First-principles data

Crystal & Space group & System & Theory & Remark & Result & expt. \\
\hline
CuAg$_3$I$_4$ & I-42m & neutral vacancy on the Cu sublattice ($\mathrm{V_{Cu}}$), vs. pure elements, 32 atoms/cell & SCAN & doubtful: it includes the strain energy of another functional's geometry & E$_{form}$ 0.12 eV & - \\
RhPd3 & I4/mmm & (100) surface, 5.8 Å film & LDA & doubtful & work function φ 5.35 eV & - \\
Rh8Ni & I4/mmm & (001) surface, 7.5 Å film & r2SCAN & - & work function φ 5.08 eV & - \\
MnCuYGe$_2$ & I-4m2 & - & HSE12s & - & DOS within ~0.4 eV of E$_F$ 0.281 states/eV per atom; spin polarisation near the Fermi level -38.97 %; maximum local spin moment 4.206 Bohr magnetons & - \\
η-Cu$_2$Ti$_4$O & - & - & r²SCAN+rVV10 & - & DOS within ~0.4 eV of E$_F$ 0.624 states/eV per atom; spin polarisation near the Fermi level -20.98 %; maximum local spin moment 0.412 Bohr magnetons & - \\
CeNiZn & P-62m & (10-10) surface, 17.8 Å film & PBEsol & - & E$_{surf}$ 1.61 J m⁻² & - \\
(110)-oriented PdIrLa$_2$ surface & P4/mmm & 7.6-Å-thick slab & PBEsol & - & DOS within ~0.2 eV of E$_F$ 0.543 states/eV per atom & - \\
delafossite CoPdO$_2$ & R-3m & W replacing Co ($\mathrm{W_{Co}}$), dopant: W, 14.3% & HSE06 & - & DOS within ~0.4 eV of E$_F$ 0.280 states/eV per atom & - \\
SnMn$_2$S$_6$ & C2/m & neutral vacancy on the S sublattice ($\mathrm{V_{S}}$) (next to 1 Mn and 2 Sn), calculated in a cell of 27 atoms & rVV10 & - & net spin magnetic moment per cell 16 Bohr magnetons; maximum local spin moment 2.740 Bohr magnetons & - \\
GeSiO4 & Pc & (010) surface, 14.2 Å film & r2SCAN & - & ionization energy 8.31 eV & - \\
IrAs3 & Im-3 & - & BLYP & - & calculated HOMO-LUMO energy gap ΔE$_{HL}$ 0.027 eV & - \\
TiHfMg$_2$P$_4$ & P-1 & - & r2SCAN & - & calculated density 4.619 g/cm^3; ⟨d$_{NN}$⟩ 2.582 Å; avg. distance from P to its 6 NNs 2.619 Å & - \\
Ni$_4$Ru & I4/m & neutral C interstitial ($\mathrm{C_{i}}$), calculated in a cell of 30 atoms & OFR2 & doubtful: the average over energy may be far from the value at the Fermi level itself, and can even change the other way & DOS within ~0.4 eV of E$_F$ 1.468 states/eV per atom & - \\
Sc2CrC2 & C2/m & (001) surface, 22.0 Å film & HSE03 & doubtful: it includes the strain energy of another functional's geometry & E$_{surf}$ 2.13 J m⁻² & - \\
Ag2Mn2TiSe6 & P-31m & - & WC & - & net magnetization 0.72 μ_B/atom & - \\
Nb$_3$CoS$_6$ & P6$_3$22 & - & r2SCAN & - & cell length a 5.760 Å; lattice parameter c 11.66 Å & a = 5.768, c = 11.886 Å (ordered 2s-NbS2 superstructure, X-ray powder diffraction) \\
(10-10)-oriented InMg$_5$ surface & R32 & 6.3-Å-thick slab & PBEsol & - & work function φ 3.51 eV & - \\
Al$_3$Ga$_3$N$_5$P & Cm & O replacing N ($\mathrm{O_{N}}$) (site 1 of 5), site fraction 1/15 & HSE06 & - & calculated largest eigenvalue gap in the neighborhood of the Fermi level 0.268 eV; calculated HOMO-LUMO energy gap ΔE$_{HL}$ 0.000 eV & - \\
(010)-oriented lead(II) zirconate surface & P2$_1$/c & 11.1-Å-thick slab & HSE06 & - & ionization energy 5.62 eV & - \\
niobium tetratelluride & C2/c & Cd replacing Nb ($\mathrm{Cd_{Nb}}$), site fraction 1/6 & r2SCAN & doubtful & ΔE$_{sub}$ 2.28 eV & - \\
SrCa2Al & P4/mmm & (110) surface, 5.3 Å film & HSE06 & - & calculated band gap 0.00 eV & - \\
Rb$_2$LiAsO$_4$ & P2$_1$ & - & HISS & - & calculated largest eigenvalue gap in the neighborhood of the Fermi level 6.580 eV; calculated HOMO-LUMO energy gap ΔE$_{HL}$ 6.580 eV & - \\
W$_3$Ta$_5$ & P4/mmm & - & r2SCAN & - & DOS within ~0.4 eV of E$_F$ 0.878 states/eV per atom & - \\
Ti$_2$S$_2$SeTe & Pm & - & vdW-DF & - & DOS within ~0.4 eV of E$_F$ 0.652 states/eV per atom & - \\